Simulation summary

Compound & Symmetry & Method & Heat of formation [eV per atom] & measured \\
\hline
Hf1 Sb5 U3 & P6$_3$/mcm, #193 & r2SCAN+rVV10 & -0.69 & - \\
C$_{15}$H$_{11}$Br$_2$CuN$_2$O & P$\bar{1}$, #2 & r2SCAN+rVV10 & -0.06 & - \\
Ba2 Ir1 N2 & I4/mmm, #139 & r²SCAN & -0.65 & - \\
B2 Cs2 O7 Pu1 & C2/c, #15 & r²SCAN & -2.59 & - \\
Mg2Pd2In & R-3m & r²SCAN & -0.59 & - \\
Ag1 As1 Be1 O4 & I$\bar{4}$, #82 & r²SCAN & -1.60 & - \\
As4 Ir3 La2 Ru1 & P$\bar{4}$m2, #115 & r²SCAN & -0.91 & - \\
Bi4 Ga1 Sr2 & I4/mmm, #139 & r2SCAN+rVV10 & -0.53 & - \\
Co1 Fe4 Ge2 & R$\bar{3}$m, #166 & r²SCAN & -0.01 & - \\
Mg2Co5P3 & Cmc21 & r²SCAN & -0.40 & - \\
GdOsB2 & Pnma & r²SCAN & -0.55 & - \\
Mg$_3$(AsO$_4$)$_2$ (magnesium orthoarsenate) & P2$_1$/c, #14 & r²SCAN & -2.23 & Mg3(AsO4)2 (phase not stated): formation enthalpy = -3091.3 kJ/mol (298 K) \\
Sb1 Se1 Th1 & P4/nmm, #129 & r2SCAN+rVV10 & -1.47 & - \\
RbBe2InCl6 & C2/c & r2SCAN+rVV10 & -1.65 & - \\
Be1 Bi1 Nb1 & Cmcm, #63 & r2SCAN+rVV10 & -0.17 & - \\
Ca3PdAg2 & Cmmm & r²SCAN & -0.41 & - \\
In1 K5 O4 & Pmmn, #59 & r²SCAN & -1.46 & - \\
Al4 Zn2 Zr3 & C2/m, #12 & r²SCAN & -0.52 & - \\
Al3 Cr1 O6 & R3, #146 & r2SCAN+U & -3.13 & - \\
AgCd3PS6 & Cc & r²SCAN & -0.57 & - \\
ordered Zr$_{0.5}$Ti$_{0.5}$Ni & R$\bar{3}$m, #166 & r²SCAN & -0.37 & - \\
Br2 Na5 S4 Ta1 & Amm2, #38 & r2SCAN+rVV10 & -1.45 & - \\
Ag4 Al5 La2 & Immm, #71 & r²SCAN & -0.34 & - \\
Br4 Hg1 Na4 & I4/m, #87 & r2SCAN+rVV10 & -1.49 & - \\